First-principles data

* AlN (space group Fm-3m, No. 225): AM05 E − EWZ 59.78 meV/atom
* GaN (space group P6_3/mmc, No. 194): PET-MAD-S 1.6 (machine-learned potential) E − EWZ 619.3 meV/atom
* InN (space group F-43m): PBE E − EWZ 9.48 meV/atom
* CdS (space group P-6m2): optB88-vdW E − EWZ 284.4 meV/atom